Crystal & Case & Method & Result \\
\hline
aqueous [WCl2(OH)4]²⁻ & octahedral, triplet & B3LYP-D4/C-PCM with no outer waters & length of the O–H bond to the most positive H atom 0.969 angstrom; ZPE 139.8 kJ mol⁻¹; tungsten coordination number (CN) 6 \\
[MoO2(C2HO4)2(C2O4)]2− in water & distorted octahedral, singlet, ligand bound by 4 carboxyl O, protonated at carboxyl O ×2; ligand, in any protonation state: oxalate & B3LYP-D4/C-PCM with no outer waters & length of the O–H bond to the most positive H atom 0.982 angstrom; ZPE 283.8 kJ mol⁻¹; molybdenum coordination number (CN) 6 \\
aqueous [Au(C2H4NO2)(OH)]⁻ & linear, singlet, ligand bound by 1 amine N; ligand, in any protonation state: glycinate & B3LYP-D4/C-PCM with no outer waters & length of the O–H bond to the most positive H atom 0.969 angstrom; ZPE 216.2 kJ mol⁻¹; gold coordination number (CN) 2 \\
[TaO(C2O4)(OH)3]2− in water & distorted octahedral, singlet, ligand bound by 2 carboxyl O; ligand, in any protonation state: oxalate & B3LYP-D4/C-PCM with no outer waters & length of the O–H bond to the most positive H atom 0.968 angstrom; ZPE 175.3 kJ mol⁻¹; tantalum coordination number (CN) 6 \\
[Ce(C2H5O7P2)(OH)(H2O)4]⁰(aq) & dodecahedral, singlet, ligand bound by 3 phosphoryl O, protonated at alcohol O and phosphoryl O; ligand, in any protonation state: 1-hydroxyethane-1,1-diphosphonate & B3LYP-D4/C-PCM with no outer waters & length of the O–H bond to the most positive H atom 0.971 angstrom; ZPE 535.5 kJ mol⁻¹; cerium coordination number (CN) 8 \\
aqueous [As(PO4)(OH)2]²⁻ & trigonal pyramidal, singlet, ligand bound by 1 phosphoryl O; ligand, in any protonation state: phosphate & B3LYP-D4/C-PCM with no outer waters & length of the O–H bond to the most positive H atom 1.004 angstrom; ZPE 114.4 kJ mol⁻¹; arsenic coordination number (CN) 3 \\
[Fe(CH2N5)2(H2O)4]⁰(aq) & octahedral, quintet, ligand bound by 2 ring N; ligand, in any protonation state: 5-aminotetrazolate & B3LYP-D4/C-PCM with no outer waters & length of the O–H bond to the most positive H atom 0.971 angstrom; ZPE 540.1 kJ mol⁻¹; iron coordination number (CN) 6 \\